First-principles data

Formula; Space group; Case; Theory; Result; measured
Sc₆Te₂Se; P6̄2m; -; r²SCAN; volume 22 Å³/atom; -
rocksalt CsF; Fm3̄m; ISPIN = 1; r²SCAN; "density 4.64 g/cm³; cohesive energy 3.63 eV/atom"; CsF (Fm-3m): density 4.64 g/cm³ (single crystal), cohesive energy 3.56 eV per atom
NiCeC₂; Amm2; double counting: fixed, bands: r2scan, kelvin: 600; r2SCAN+DMFT at 600 K with a fixed double counting and no 4f levels on trivalent Ce, paramagnetic; "paramagnet's gap by DMFT 0.0 eV; mass enhancement by DMFT 1.06; electronic heat capacity coefficient γ by DMFT, per formula unit 4.4 mJ/(mol K²); lasting local moment by DMFT 0.04 μB; instantaneous local moment by DMFT 1.04 μB"; -
Y₂Se₃; Fddd; -; r²SCAN; "density 4.73 g/cm³; energy above competing phases -94 meV/atom; cohesive energy 5.36 eV/atom"; density 5.13 g/cm³